Computed values

H2O adsorbed on aminated monoclinic HfO2(001), with 3.8 bridging NH2 and 3.8 bridging OH per nm², coverage 0.95 per nm², intact | r2SCAN+rVV10 (remark: the surface is metastable, as it has a lower form; at best metastable, as a reacted form is lower in r2SCAN+rVV10) | substrate deformation energy E_def,sub 0.25 eV | adsorbate distortion energy 0.03 eV | adsorbate-surface interaction energy relative to the deformed fragments -1.17 eV | dispersion component of the adsorption energy from the nonlocal correlation functional -0.16 eV | adsorption ΔZPE 0.11 eV | harmonic wavenumber of the highest-frequency adsorbate mode 3830 cm^-1
TiF4 adsorbate on a hydroxylated α-Al2O3(0001) surface with a bridging OH coverage of 15.3 per nm², molecularly adsorbed at 0.73 per nm² | r2SCAN+rVV10 | substrate deformation energy E_def,sub 0.87 eV | adsorbate distortion energy 2.08 eV | adsorbate-surface interaction energy relative to the deformed fragments -4.21 eV | dispersion component of the adsorption energy from the nonlocal correlation functional -0.29 eV | adsorption ΔZPE 0.03 eV | harmonic wavenumber of the highest-frequency adsorbate mode 745 cm^-1